Computed values

CaSnS3 in Pnma
functional: r2SCAN
remark: doubtful
relative permittivity ε<sub>r</sub> (electronic contribution, averaged over directions): 8.188
static refractive index n(0) averaged over directions: 2.861

SrCa2Zr3N6 in C2/m
functional: PBEsol
remark: doubtful
relative permittivity ε<sub>r</sub> (electronic contribution, averaged over directions): 11.06
static refractive index n(0) averaged over directions: 3.326

AgIrS<sub>2</sub> in R3m, #160
functional: r2SCAN
remark: doubtful
relative permittivity ε<sub>r</sub> (electronic contribution, averaged over directions): 15.49
static refractive index n(0) averaged over directions: 3.936

Fr<sub>2</sub>Se<sub>3</sub> in Cmc2<sub>1</sub>, #36
functional: PBEsol
remark: doubtful
relative permittivity ε<sub>r</sub> (electronic contribution, averaged over directions): 6.170
static refractive index n(0) averaged over directions: 2.484